GaAs (gallium arsenide) in F-43m, ordered alloy with phosphorus at a site fraction x = 1/8 on the arsenic sublattice, F-43m Ga8As7P cell, zero net charge, [111] tensile loading, transverse and shear stresses relaxed; DFT-r2SCAN; ε_trans (⊥ load, ⊥ [1-10]) at ε_axial = +1% -0.2 %; ε_trans (⊥ load, ⊥ [1-10]) at ε_axial = +2.5% -0.4 %; ε_trans (⊥ load, ⊥ [1-10]) at ε_axial = +5% -0.7 %; ε_trans (⊥ load, ⊥ [1-10]) at ε_axial = +7.5% -1.0 %; ε_trans (⊥ load, ⊥ [1-10]) at ε_axial = +10% -1.2 %; ε_trans (⊥ load, ⊥ [1-10]) at ε_axial = +12.5% -1.3 %
bixbyite indium oxide, H–Zn complex (H_i–Zn_In), charge +1, spin 1/2, on the In site with 6 O at a mean 2.19 Å, about C1 symmetry, nucleus: In with 6 O at 2.15 to 2.26 Å, 2.26 Å from the atom with the most spin; r²SCAN on HSE06 geometries (remark: the isotropic part lacks core polarization); indium-115 isotropic HFC constant -59.4 MHz; axial hyperfine parameter b for indium-115 (with A∥ = a + 2b) -1.95 MHz
gas-phase reaction Si(NCO)2⁻ → Si(NCO) + NCO⁻; ωB97M-V//ωB97X-D3(BJ) (remark: not checked against measurements); ΔE_diss(0 K) 2.41 eV
hydrogen-passivated Si0.5Ge0.5(100)-2×1 surface with a single H bonded to every dimer atom, etch step (*Si)SiH3 + *Ge-H → *Si + *Ge + SiH4(g) (SiH4 leaving, with a neighbour's H; once the site has reacted with 2 H2), before its 2.35 Å bond breaks, the reacting Si has bonded neighbors H at 1.48, 1.48, 1.49 Å and Si at 2.35 Å, simulation cell area 1.22 nm²; HSE06-D3(BJ)//r²SCAN+rVV10 (remark: r2SCAN+rVV10 missed its lab check on barriers; may include the relief of strain in an etched pit; one random arrangement of the alloy); reverse barrier from the adsorbed products 0.45 eV
Ru(0001)-(1×1)-H with H in all fcc hollows, surface Ru atom (bonded to 2 H and 9 Ru, and to F of the adsorbate; level with the adsorbate-free surface's top heavy atom; one of 3 alike) beside reacted XeF2 (split into Xe (with no bond to the surface), F (on Ru) and HF (with H from the slab, with no bond to the surface)), surface coverage 0.99 nm⁻²; r²SCAN ΔSCF on r²SCAN+rVV10 geometries (remark: its lab check passed, but had no case like this; other products may be lower); binding energy of the Ru 3d5/2 photoemission line (zero at the Fermi level, calibrated using one measured line) 279.90 eV; ΔEB(Ru 3d5/2) relative to the substrate line -0.10 eV; Ru 3d5/2 CLS in the initial-state approximation, relative to the substrate peak -0.01 eV; final-state component of the Ru 3d5/2 CLS (referenced to the substrate line) -0.09 eV
Ta(CH3O)3(NH)* → Ta(CH3O)2(NH)* + CH3O* on the N-terminated ε-TaN(10-11) surface; harmonic transition-state theory on r²SCAN+rVV10//rev-vdW-DF2 (remark: the same calculation in rev-vdW-DF2 missed its lab check on barriers); log10 of the forward rate constant in s⁻¹ at 200 °C 7.5; log10 of the forward rate constant in s⁻¹ at 300 °C 8.6; log10 of the forward rate constant in s⁻¹ at 400 °C 9.4; log10 of the backward rate constant in site⁻¹ s⁻¹ at 300 °C and unit coverages -0.3
reaction Mo(CH3C(CH2)(CH3)N)* → Mo* + CH3C(CH2)(CH3)N* on Mo/N-terminated β-Mo2N(001); harmonic transition-state theory on optB88-vdW//rev-vdW-DF2 (remark: the same calculation in rev-vdW-DF2 missed its lab check on barriers; the barrier may be too low, as DFT didn't follow the whole path); log10 of the forward rate constant in s⁻¹ at 200 °C 2.9; log10 of the forward rate constant in s⁻¹ at 300 °C 4.7; log10 of the forward rate constant in s⁻¹ at 400 °C 5.9; log10 of the backward rate constant in site⁻¹ s⁻¹ at 300 °C and unit coverages 6.6
non-crystalline In-Zn oxide of metal composition In:Zn = 1:2, O atom (bonded to 1 In and 3 Zn at 1.89 to 2.20 Å), quenched structure 2, no defects; DFT-r2SCAN (remark: such values missed their lab check; a learned potential made the glass); NQCC C_Q for ¹⁷O -2.21 MHz; electric-field-gradient (EFG) asymmetry η 0.55
ligand-exchange equilibrium [Fe(H2O)6]³⁺ + C2H6O7P2²⁻ ⇄ [Fe(C2H6O7P2)(H2O)5]⁺ + H2O in aqueous medium, ligand, in any protonation state: 1-hydroxyethane-1,1-diphosphonate; r²SCAN-D4/SMD//B3LYP-D4 with 12 explicit outer waters (remark: the same calculation in ωB97M-V/SMD missed its lab check; the method's mean absolute error on like measurements is 1.9 log units); log stability constant (log₁₀ K) at 25 °C 8.3
non-crystalline HfO2 with 6.7 surface OH groups per square nanometer, reaction O-H* + Hf(MeCp)2Me(OMe) → O-Hf(MeCp)2Me* + MeOH (Hf(MeCp)2Me(OMe) = methoxo(methyl)bis(methylcyclopentadienyl)hafnium) at a full inhibitor layer of bis(dimethylamino)dimethylsilane (bound by SiMe2(NMe2)2 + H* → SiC4H12N* + C2H7N; 1.7 per nm²), 1.19 nm² slab cell, gas phase at 10 Pa; transition-state theory on HSE06-D3(BJ)//r²SCAN+rVV10 (remark: not checked against measurements; a surface atom is drawn up, over an unknown barrier; from a constrained structure, not a true saddle; one patch of a glass that a learned potential made; with estimated vibrations); Arrhenius activation energy of the reaction from the adsorbed state at 250 °C 1.94 eV; log10 of the rate constant from the adsorbed state in s⁻¹ at 250 °C -7.8; log10 of the reaction probability at 250 °C -19.6
gas-phase negative ion formation via e⁻ + SbOBr → SbBr⁻ + O; ωB97M-V//ωB97X-D3(BJ) (remark: not checked against measurements); Eth (thermochemical, 0 K) 2.66 eV
Si2CN4 (silicon carbodiimide nitride) in Aea2, As replacing C (As_C), μi = μi(pure element) for every species; r²SCAN with HSE06 band edges (remark: not converged with the cell's size; not checked against measurements); defect formation energy at mid-gap 2.10 eV; favored charge state for the Fermi level at the gap center -1 e
single Ir adatom at a B-type step on Ir(111) with 50% Sb in the edge row, at every other site; RPBE (remark: the same calculation in r2SCAN+rVV10 missed its lab check on metal adatoms; the adatom is metastable, as it's lower once it enters or rearranges the surface; the added element's arrangement is assumed); adsorption energy at the base of the step, with respect to an isolated atom (negative means binding) -5.325 eV
β-silicon nitride, Ag interstitial (Ag_i), in the energetically most favorable arrangement on its migration route; DFT-PBEsol (remark: the supercell may bias an open shell's anisotropy; not checked against measurements); P_min (q = 0), lowest principal value of the elastic dipole tensor Pij (P > 0 for expansion) 4.2 eV; middle principal value of the elastic dipole tensor Pij at q = 0 (positive = expands the crystal) 7.9 eV; highest principal component of the elastic dipole tensor, P_max (charge state 0, positive for expansion of the host) 7.9 eV
F-substituted Cl:Si(100)-(2×1) (0.8 F/nm² replacing Cl, originally one Cl per dimer atom), recoil ejection of F from the surface, F coordinated to 1 Si of the surface, topmost atom 0.44 Å higher, F kicked straight out along the normal, lateral cell area 1.18 nm², 0 K; HSE06 on r²SCAN geometries (remark: the same calculation in r2SCAN missed its lab check on differences between elements' cohesive energies); unrelaxed binding energy of F (cost of removal as a neutral atom, all atoms fixed) 5.64 eV
TiN (titanium nitride) in Fm-3m, close-packed B-type step (triangular microfacet) on the N-terminated (111) surface, stepped (332) surface, 13.8 Å terraces separated by unreconstructed monolayer-high steps, edge termination favored by PBEsol at the middle of the chemical potential range, least coordinated site N with 3 neighbors, 0.67 N atoms per period short of the bulk-plus-terrace count, mean value for N atoms having 3 neighbors in a 2.53 Å radius; DFT-PBEsol; atomic shift from the bulk-truncated position perpendicular to the vicinal plane (positive toward the vacuum) -0.17 angstrom; mean bond strain with respect to the bulk crystal -9.4 %
low quartz (silica), F–F complex (F_i–F_i), charge -1, spin 1/2, about C1 symmetry, nucleus: O with 2 Si at 1.61 to 1.62 Å, 2.61 Å from the atom with the most spin; DFT-HSE06 (remark: this charge is never the stable one; HSE06, which gave the structure, may spread the hole too far); isotropic part of the ¹⁷O hyperfine tensor -10.2 MHz; ¹⁷O axial hyperfine parameter b with A∥ = a + 2b -4.41 MHz; nuclear quadrupole coupling constant of ¹⁷O -5.54 MHz; EFG asymmetry (Vxx − Vyy)/Vzz 0.16; site spin magnetisation (Voronoi-cell integration) 0.023 electrons; s contribution to the site's PAW-sphere spin magnetisation 0.001 electrons
In-Ga-Zn oxide (amorphous, 1:3:2 metal atomic ratio), O atom (neighbours Ga at 1.89 Å (which has 5 O), Ga at 1.92 Å (3 O), Zn at 1.96 Å (4 O), Zn at 2.25 Å (5 O); 3.26 Å from the defect) at an O vacancy holding one H (charge 0; as H on metal; the missing O was bonded to 2 Ga and 1 Zn; nearest metals Ga at 1.7 Å, Ga at 1.8 Å, Zn at 2.0 Å, Ga at 3.5 Å and Zn at 3.6 Å); DFT-r2SCAN (remark: not checked against measurements; a learned potential made the glass; this form is never the stable one in HSE06); ¹⁷O Fermi contact term -38.8 MHz; ¹⁷O hyperfine principal value (smallest in magnitude) -29.6 MHz; intermediate-magnitude principal value of the ¹⁷O hyperfine tensor -29.7 MHz; largest-magnitude ¹⁷O A-tensor principal component -57.3 MHz
InAs (indium arsenide), N replacing As (N_As), neutral defects at 1e20 cm⁻³; r²SCAN + T-matrix and Boltzmann transport (remark: this method missed its lab check; the host's gap nearly or wholly closes in this functional); lattice thermal conductivity reduction at 300 K 25 %; thermal resistivity increment ΔW (300 K) 14 m K/kW
SiI2 adsorbed on Ni-terminated δ-Ni2Si(100) (axes b < a < c); detailed balance with unit sticking on rev-vdW-DF2 (remark: this method missed its lab check on binding energies; a bond is so stretched that an adsorbate may be little more than its pieces); log10 of the thermal desorption rate constant k_des in s⁻¹ at 200 °C -20.7; log10 of the thermal desorption rate constant k_des in s⁻¹ at 300 °C -14.1; log10 of the thermal desorption rate constant k_des in s⁻¹ at 400 °C -9.5
the third transition state in the aqueous cleavage of the Si-Si bond of SiH3-SiH3 (a cluster model of silicon) by water (helped by ethylenediamine), 3 further explicit waters, etchant at 1 mol/L, associative path; at this point: H transfer; ωB97M-V/SMD//B3LYP-D4; partial charge on the central Si from IAO population analysis 1.02 e; IAO partial charge of the leaving silicon atom -0.31 e
gaseous Pt(CO)2(NH3), name: amminedicarbonylplatinum; ωB97M-V//ωB97X-D3(BJ); Pt(5d) character of the hole left by vertical ionisation 53 %; C(2p) character of the hole left by vertical ionisation 11 %; O(2p) character of the hole left by vertical ionisation 9 %; N(2p) character of the hole left by vertical ionisation 9 %; Pt(6s) character of the hole left by vertical ionisation 8 %; C(2s) character of the hole left by vertical ionisation 6 %
gas-phase electron-impact dissociative ionization e + AcOH → CH3CO⁺ + OH + 2e, parent molecule: acetic acid; ωB97M-V//ωB97X-D3(BJ); Eth (thermochemical, 0 K) 11.57 eV
surface step cyclo[CCHCHCHCH]* → cyclo[CCCHCHCH]* + H* on the Al-terminated θ-CuAl2(001) surface; harmonic transition-state theory on RPBE//rev-vdW-DF2 (remark: the surface itself rearranges); log10 of the forward rate constant in s⁻¹ at 200 °C 1.5; log10 of the forward rate constant in s⁻¹ at 300 °C 3.6; log10 of the forward rate constant in s⁻¹ at 400 °C 5.0; log10 of the backward rate constant in site⁻¹ s⁻¹ at 300 °C and unit coverages 5.7
the gas-phase dissociative ionization e⁻ + MoOBr → MoO + Br⁺ + 2 e⁻; CCSD(T)//ωB97X-D3(BJ) (remark: not checked against measurements; some of this molecule's thresholds have a large triples correction); Eth (thermochemical, 0 K) 15.80 eV
dissociative ionization of gaseous Si2HCl5 into SiHCl2SiCl2 + Cl⁺ + 2 e⁻ by electron impact, parent molecule: pentachlorodisilane; CCSD(T)//ωB97X-D3(BJ) (remark: not checked against measurements); Eth (thermochemical, 0 K) 17.49 eV
reaction of HCl with Si(OH)2F–OSiH3 (model compound for SiO2) that cleaves the Si–O linkage in aqueous solution, extra explicit H2O: 3, etchant: 1 mol/L, preassociated, pathway: direct, no adduct; ωB97M-V/SMD//B3LYP-D4 (remark: this method missed its lab check); G_rel of the reactant complex (RC) at 25 °C, with the infinitely separated reactants set to zero 14.2 kJ/mol; Gibbs free energy of the transition state (Si–Cl formation, Si–O cleavage, 2 H transfers) relative to the separated reactants at 25 °C 84.8 kJ/mol; ΔG(separated reactants → product complex) at 25 °C 58.6 kJ/mol
gas-phase dissociative ionization e⁻ + HfCl4(OMe2) → HfCl3(OMe2) + Cl⁺ + 2 e⁻; ωB97M-V//ωB97X-D3(BJ) (remark: not checked against measurements); Eth (thermochemical, 0 K) 18.11 eV
*NiCl2 + *SiCl3 → *NiCl + *SiCl4 on Si-terminated NiSi2(111); RPBE//rev-vdW-DF2 (remark: this method puts whole depositions too far uphill); reaction energy for separately adsorbed reactants and products -0.17 eV
C (carbon) in Fd-3m, substitutional Te dopant (Te_C); DD-RSH-CAM (remark: this charge state isn't settled); nearest-neighbour Te–C distance, charge state +1 1.89 angstrom; Te dopant offset from the lattice site at q = +1 0.13 angstrom; nearest-neighbour Te–C distance, charge state 0 1.91 angstrom; Te dopant offset from the lattice site at q = 0 0.22 angstrom; nearest-neighbour Te–C distance, charge state -1 1.98 angstrom; Te dopant offset from the lattice site at q = -1 0.58 angstrom
NiSi in Pnma, free-standing 3.07 nm thick (100) film, 48 atomic layers, both faces Si-terminated and cut 0.87 Å above the next Ni layer, 300 K, current along [010]; RPBE on rescaled r²SCAN geometries (remark: not checked against measurements); conductance per unit width in the ballistic limit (Fermi energy shifted by -0.2 eV) 20.0 G₀/nm; conductance per unit width in the ballistic limit (Fermi energy shifted by -0.1 eV) 19.8 G₀/nm; conductance per unit width in the ballistic limit (Fermi energy shifted by +0.1 eV) 19.8 G₀/nm; conductance per unit width in the ballistic limit (Fermi energy shifted by +0.2 eV) 18.6 G₀/nm
baddeleyite (zirconia), W replacing Zr (W_Zr), overall spin moment 0 μB when the defect charge is +2, 1 μB when it is +1; DFT-r2SCAN (remark: from an extrapolated curve; such barriers missed their lab check, and real ones can be far lower); classical e⁻ capture barrier (CCD curve crossing, q_initial = +2) 0.31 eV